Simulation summary

compound, system, theory, remark, harmonic frequency [cm-1], harmonic band position after H → D exchange [cm-1]
(101)-oriented alpha-cristobalite SiO2 with 4.9 Q3 Si-OH surface sites per nm², "band of the Si-O stretch of O bonded to Mg and Si (one mode per cell) at the reacting site after the step O-SiMe3* + MgCp2 → O-Mg(C5H5)* + Si(C5H5)Me3 (earlier: SiMe3(NMe2) binds at O-H and loses NMe2 as HNMe2), 1.6 nm² cell", r2SCAN+rVV10, such values missed their lab check in r2SCAN+rVV10; the product may have lower forms, 1047, 1044